Calculated properties

A-type yttrium(III) oxide, (0001)-oriented surface by band alignment (HSE06, as a correction to r2SCAN) → barrier height for electron injection from GaAs (HSE06) 2.55 eV, HSE06 VBO for holes coming from GaAs 1.84 eV, limiting band-offset barrier for carriers from GaAs at the most stable face (HSE06) 1.84 eV